Computed values

IrMo$_3$ (Pm$\bar{3}$n), substitutional cerium impurity at the molybdenum site (Ce$_{Mo}$), 1 out of 24 by DFT (PBEsol) => energy of substitution 1.13 eV
AlPtNb$_6$ (Pm$\bar{3}$) by HSEsol => DOS near E$_F$ (about ±0.4 eV) 0.986 states/eV per atom
Ga$_4$Cu$_3$La (P4/mmm) by DFT (PBEsol) => DOS near E$_F$ (about ±0.4 eV) 0.450 states/eV per atom
Pt$_6$Mg$_2$B (Fm$\bar{3}$m), neutral magnesium antisite on the platinum site (Mg$_{Pt}$), cell size N$_{atoms}$ = 36 by hybrid DFT (HSE06) => DOS near E$_F$ (about ±0.4 eV) 0.234 states/eV per atom
VP$_2$O$_7$ (P1), substitutional sulfur impurity at the oxygen site (S$_{O}$) (site 2 of 4), 1 out of 28 by DFT (r2SCAN) => total spin magnetic moment of the cell 4 μB, largest atomic spin magnetic moment 0.792 μB
W$_3$MoSr$_2$S$_{12}$ (C2) by hybrid DFT (HSE06) (remark: doubtful: it includes the strain energy of another functional's geometry) => ΔE$_{mix}$ vs. C2/m SrW$_2$S$_6$ and C2/m SrMo$_2$S$_6$ -1.216 meV atom⁻¹
VGe$_2$ (I4/mmm), neutral oxygen in an interstitial position (O$_{i}$), V-rich case, periodic cell with 27 atoms by hybrid DFT (HSE06) (remark: doubtful: it includes the strain energy of another functional's geometry) => formation energy E$_f$ 2.20 eV
Al$_5$Ni$_2$TaTi$_2$(100) surface (P4/mbm), 17.2 Å thin film by BEEF-vdW (remark: doubtful: it includes the strain energy of another functional's geometry) => surface energy γ 1.71 J/m2